Calculations on GeLi$_{2}$S$_{3}$SeTh (space group Pm) with r²SCAN yield a heat of formation of -1.40 eV per atom.

Calculations on YMn2Sn2 (space group I4/mmm) with HSE (remark: not the ground state) yield a heat of formation of -0.36 eV per atom.

With AM05, we obtain for OsPt$_{5}$ (space group Cmmm) a heat of formation of 0.08 eV per atom.

Calculations on BaCu$_{2}$Pt$_{2}$ (space group I4/mmm) with r²SCAN yield a heat of formation of -0.35 eV per atom.

With r²SCAN, we obtain for GaTa$_{3}$ (space group Pm$\bar{3}$n) a heat of formation of -0.12 eV per atom.

With r²SCAN, we obtain for ZnGa2Se4 (space group P-42m) a heat of formation of -0.76 eV per atom.

With MACE-MPA-0 (machine-learned potential), we obtain for CdGe$_{2}$Ir$_{2}$ (space group I4/mmm) a heat of formation of -0.10 eV per atom.

With r²SCAN+D3(BJ)-ATM, we obtain for Mg2Zn2OTe3 (space group Cm) (remark: doubtful: it includes the strain energy of another functional's geometry) a heat of formation of -0.97 eV per atom.